Simulation summary

1. cubic hafnium mononitride (Fm-3m), Nb replacing Hf at the metal-centered coherent twin boundary (cations on the twin plane), (111),: RPBE on r²SCAN geometries (remark: not checked against measurements; the reference site may not be converged) segregation energy (on the site nearest the fault plane, negative if bound) 0.078 eV
2. cubic carbon (Fd-3m), substitutional Al on the C site at the (111) intrinsic stacking fault, q = 0, including its carrier, as in heavily doped material: PBEsol on rescaled r²SCAN geometries (VASP) (remark: not checked against measurements) segregation energy (on the site nearest the fault plane, negative if bound) -0.657 eV
3. Ta in place of one Ti atom 0.2 Å below the TiN(100) surface: r²SCAN+rVV10 on rescaled rev-vdW-DF2 geometries (remark: the same calculation in rev-vdW-DF2 missed its lab check on pure metals; reference state: run without spin, though it may be magnetic) segregation energy (from the like site 4.2 Å deep, negative if this site is favored) -0.27 eV
4. Al3Sc (Pm-3m), W on Al's site at the coherent twin boundary on (111), a mirror twin: RPBE on rescaled r²SCAN geometries (VASP) (remark: not checked against measurements) segregation energy (on the site nearest the fault plane, negative if bound) -0.088 eV
5. SiC (F-43m), S on Si's site at the intrinsic stacking fault on (111), charge 0: r²SCAN (VASP) (remark: not checked against measurements; a lower structure may be missing) segregation energy (on the site nearest the fault plane, negative if bound) 0.060 eV, segregation energy (on the lowest site near the fault, negative if bound) 0.028 eV, change in the fault energy per 1% of sites (of the Si sites, estimated for a dilute random solution) 6.1 mJ/m²
6. Nb in place of one Si atom 3.1 Å below the Ni-terminated δ-Ni2Si(100) surface, axes b < a < c: RPBE on rescaled rev-vdW-DF2 geometries (remark: the same calculation in rev-vdW-DF2 missed its lab check on pure metals; reference state: metastable, as a structure with a displaced host atom lies lower) segregation energy (from the like site 3.5 Å deep, negative if this site is favored) -0.05 eV
7. Os (P63/mmc), La on Os's site at the I2 stacking fault on (0001): RPBE on r²SCAN geometries (remark: not checked against measurements) segregation energy (on the site nearest the fault plane, negative if bound) -1.517 eV